Computed values

With optB88-vdW//rev-vdW-DF2, we obtain for the reaction CH3CH(CH3)OH* → CH3C(CH3)OH* + H* on Mo(110) (remark: the same calculation in rev-vdW-DF2 missed its lab check) an ETS − EIS, with the adsorbed reactant as initial state of 0.95 eV and a transition-state energy relative to the gas-phase reactant of -0.13 eV.
With rev-vdW-DF2, we obtain for surface decomposition of Si3H8* to SiH3SiHSiH3* + H* on the Si termination of TaSi2(10-12) (remark: this method missed its lab check; the barrier may be too low, as DFT didn't follow the whole path; it probably has a faster way to split) an ETS − EIS, with the adsorbed reactant as initial state of 0.31 eV and a transition-state energy relative to the gas-phase reactant of -0.84 eV.
With r2SCAN+rVV10//rev-vdW-DF2, we obtain for the reaction Si(CH3)3(OC(CH3)(CHC(CH3)(O)))* → Si(CH3)2(OC(CH3)(CHC(CH3)(O)))* + CH3* on Ru(0001) (remark: the same calculation in rev-vdW-DF2 missed its lab check) an ETS − EIS, with the adsorbed reactant as initial state of 0.92 eV and a transition-state energy relative to the gas-phase reactant of -2.12 eV.
With RPBE//rev-vdW-DF2, we obtain for the reaction BH2OC(CH3)(CHC(CH3)(O))* → acac* + BH2* on Cu(111) (acac: acetylacetonate) (remark: the reactant is unbound in this method, so this means little) an ETS − EIS, with the adsorbed reactant as initial state of 1.01 eV.
With optB88-vdW//rev-vdW-DF2, we obtain for surface decomposition of SiICH3* to SiCH3* + I* on the Si termination of NbSi2(10-12) (remark: the same calculation in rev-vdW-DF2 missed its lab check) an ETS − EIS, with the adsorbed reactant as initial state of 0.01 eV.
With r2SCAN+rVV10//rev-vdW-DF2, we obtain for the reaction Rh(hfac)(CO)2* → Rh(CO)2* + hfac* on Rh(111) (hfac: hexafluoroacetylacetonate) (remark: the same calculation in rev-vdW-DF2 missed its lab check; the slab's lower magnetic state isn't used) an ETS − EIS, with the adsorbed reactant as initial state of 0.89 eV and a transition-state energy relative to the gas-phase reactant of -3.37 eV.
Calculations on the dissociation of Mo(NH3)F2* into MoF2* and NH3* on Mo/N-terminated β-Mo2N(001) with optB88-vdW//rev-vdW-DF2 (remark: the same calculation in rev-vdW-DF2 missed its lab check) yield an ETS − EIS, with the adsorbed reactant as initial state of 0.70 eV.
With r2SCAN+rVV10//rev-vdW-DF2, we obtain for decomposition of adsorbed CH3NH2 to adsorbed CH3 and adsorbed NH2 on Al-terminated θ-CuAl2(001) (remark: the same calculation in rev-vdW-DF2 missed its lab check) an ETS − EIS, with the adsorbed reactant as initial state of 2.13 eV and a transition-state energy relative to the gas-phase reactant of 0.90 eV.
With optB88-vdW//rev-vdW-DF2, we obtain for the CH3CH(CH2)CH3 detachment step on Al–Rh-terminated RhAl(110) (Al(CH3CH(CH2)CH3)2(acac)* → Al(CH3CH(CH2)CH3)(acac)* + CH3CH(CH2)CH3*) (acac: acetylacetonate) (remark: the same calculation in rev-vdW-DF2 missed its lab check; only an estimate, as no saddle converged) an ETS − EIS, with the adsorbed reactant as initial state of 0.42 eV and a transition-state energy relative to the gas-phase reactant of -1.43 eV.
With RPBE//rev-vdW-DF2, we obtain for the reaction cyclo[CH(SiH)CHCHCHCH]* → cyclo[CH(Si)CHCHCHCH]* + H* on Si-terminated hexagonal MoSi2(10-11) an ETS − EIS, with the adsorbed reactant as initial state of 0.14 eV.
Calculations on NH2N* dissociation to NH2* + N* at the (211) surface of iridium with rev-vdW-DF2 (remark: this method missed its lab check) yield an ETS − EIS, with the adsorbed reactant as initial state of 0.59 eV.
Calculations on Al–ligand bond cleavage in adsorbed Al(CH3CH(CH2)CH3)3F yielding surface-bound Al(CH3CH(CH2)CH3)2F and CH3CH(CH2)CH3 fragments on Al-terminated Al3Ti(110) with rev-vdW-DF2 (remark: this method missed its lab check; an earlier saddle may be higher; only an estimate, as no saddle converged) yield an ETS − EIS, with the adsorbed reactant as initial state of 0.43 eV.